{"formula": "gaseous WCl5", "case": "name: tungsten pentachloride", "xc": "binary-encounter-Bethe (BEB) theory on Hartree-Fock orbitals with an ωB97M-V threshold", "remark": "not checked against measurements; Hartree-Fock's electronic state may differ from DFT's", "total EI cross section (70 eV) [Å²]": 18.4, "total EI cross section (100 eV) [Å²]": 17.9, "total EI cross section (200 eV) [Å²]": 14.1, "total EI cross section (500 eV) [Å²]": 8.18, "total EI cross section (1000 eV) [Å²]": 4.93}
{"formula": "gaseous AlH2Ph", "case": "name: dihydrido(phenyl)aluminium", "xc": "binary-encounter-Bethe (BEB) theory on Hartree-Fock orbitals with an ωB97M-V threshold", "remark": "not checked against measurements", "total EI cross section (70 eV) [Å²]": 16.3, "total EI cross section (100 eV) [Å²]": 15.6, "total EI cross section (200 eV) [Å²]": 12.1, "total EI cross section (500 eV) [Å²]": 6.96, "total EI cross section (1000 eV) [Å²]": 4.19}
{"formula": "gaseous ReH2", "case": "name: rhenium dihydride", "xc": "binary-encounter-Bethe (BEB) theory on Hartree-Fock orbitals with an ωB97M-V threshold", "remark": "not checked against measurements; Hartree-Fock's electronic state may differ from DFT's; a ground state's spin is unsure", "total EI cross section (70 eV) [Å²]": 6.41, "total EI cross section (100 eV) [Å²]": 6.07, "total EI cross section (200 eV) [Å²]": 4.71, "total EI cross section (500 eV) [Å²]": 2.73, "total EI cross section (1000 eV) [Å²]": 1.65}
{"formula": "gaseous Au(N2)", "case": "name: (dinitrogen)gold", "xc": "binary-encounter-Bethe (BEB) theory on Hartree-Fock orbitals with an ωB97M-V threshold", "remark": "not checked against measurements; Hartree-Fock's electronic state may differ from DFT's", "total EI cross section (70 eV) [Å²]": 8.76, "total EI cross section (100 eV) [Å²]": 8.71, "total EI cross section (200 eV) [Å²]": 7.26, "total EI cross section (500 eV) [Å²]": 4.47, "total EI cross section (1000 eV) [Å²]": 2.77}
{"formula": "gaseous TiI2", "case": "name: titanium diiodide", "xc": "binary-encounter-Bethe (BEB) theory on Hartree-Fock orbitals with an ωB97M-V threshold", "remark": "not checked against measurements; Hartree-Fock's electronic state may differ from DFT's", "total EI cross section (70 eV) [Å²]": 15.3, "total EI cross section (100 eV) [Å²]": 13.9, "total EI cross section (200 eV) [Å²]": 10.1, "total EI cross section (500 eV) [Å²]": 5.59, "total EI cross section (1000 eV) [Å²]": 3.31}
{"formula": "gaseous IrBr4", "case": "name: iridium tetrabromide", "xc": "binary-encounter-Bethe (BEB) theory on Hartree-Fock orbitals with an ωB97M-V threshold", "remark": "not checked against measurements; its ionization threshold is unsure; Hartree-Fock's electronic state may differ from DFT's; a ground state's spin is unsure", "total EI cross section (70 eV) [Å²]": 19.3, "total EI cross section (100 eV) [Å²]": 18.4, "total EI cross section (200 eV) [Å²]": 14.2, "total EI cross section (500 eV) [Å²]": 8.14, "total EI cross section (1000 eV) [Å²]": 4.89}
{"formula": "gaseous SBr", "case": "name: sulfur monobromide", "xc": "binary-encounter-Bethe (BEB) theory on Hartree-Fock orbitals with an ωB97M-V threshold", "remark": "not checked against measurements", "total EI cross section (70 eV) [Å²]": 7.38, "total EI cross section (100 eV) [Å²]": 6.90, "total EI cross section (200 eV) [Å²]": 5.16, "total EI cross section (500 eV) [Å²]": 2.88, "total EI cross section (1000 eV) [Å²]": 1.71}
{"formula": "gaseous Ti(OEt)4", "case": "name: tetraethoxotitanium", "xc": "binary-encounter-Bethe (BEB) theory on Hartree-Fock orbitals with an ωB97M-V threshold", "remark": "not checked against measurements; Hartree-Fock's electronic state may differ from DFT's", "total EI cross section (70 eV) [Å²]": 29.3, "total EI cross section (100 eV) [Å²]": 29.4, "total EI cross section (200 eV) [Å²]": 24.2, "total EI cross section (500 eV) [Å²]": 14.7, "total EI cross section (1000 eV) [Å²]": 8.99}
{"formula": "gaseous NHiPr", "case": "name: isopropylaminyl radical", "xc": "binary-encounter-Bethe (BEB) theory on Hartree-Fock orbitals with an ωB97M-V threshold", "remark": "not checked against measurements; its ionization threshold is unsure", "total EI cross section (70 eV) [Å²]": 9.82, "total EI cross section (100 eV) [Å²]": 9.69, "total EI cross section (200 eV) [Å²]": 7.80, "total EI cross section (500 eV) [Å²]": 4.61, "total EI cross section (1000 eV) [Å²]": 2.80}
{"formula": "gaseous BEt", "case": "name: ethylboron", "xc": "binary-encounter-Bethe (BEB) theory on Hartree-Fock orbitals with an ωB97M-V threshold", "remark": "not checked against measurements", "total EI cross section (70 eV) [Å²]": 7.70, "total EI cross section (100 eV) [Å²]": 7.38, "total EI cross section (200 eV) [Å²]": 5.72, "total EI cross section (500 eV) [Å²]": 3.29, "total EI cross section (1000 eV) [Å²]": 1.98}
{"formula": "gaseous RuMeF", "case": "name: fluoro(methyl)ruthenium", "xc": "binary-encounter-Bethe (BEB) theory on Hartree-Fock orbitals with an ωB97M-V threshold", "remark": "not checked against measurements; Hartree-Fock's electronic state may differ from DFT's", "total EI cross section (70 eV) [Å²]": 8.36, "total EI cross section (100 eV) [Å²]": 8.43, "total EI cross section (200 eV) [Å²]": 7.13, "total EI cross section (500 eV) [Å²]": 4.42, "total EI cross section (1000 eV) [Å²]": 2.75}
{"formula": "gaseous CoH(CO)4", "case": "name: tetracarbonylhydridocobalt", "xc": "binary-encounter-Bethe (BEB) theory on Hartree-Fock orbitals with an ωB97M-V threshold", "remark": "not checked against measurements; its ionization threshold is unsure; Hartree-Fock's electronic state may differ from DFT's", "total EI cross section (70 eV) [Å²]": 12.7, "total EI cross section (100 eV) [Å²]": 13.4, "total EI cross section (200 eV) [Å²]": 12.0, "total EI cross section (500 eV) [Å²]": 7.90, "total EI cross section (1000 eV) [Å²]": 5.03}